{"compound": "CaBeSbH", "space_group": "#156", "method": "DFT-PBEsol", "enthalpy of formation [eV atom⁻¹]": -0.60}
{"compound": "Ag₄Au₂InSn", "space_group": "#156", "system": "1/1 superlattice", "method": "PBEsol+D3(BJ)", "remark": "doubtful: it includes the strain energy of another functional's geometry", "enthalpy of formation [eV atom⁻¹]": 0.05}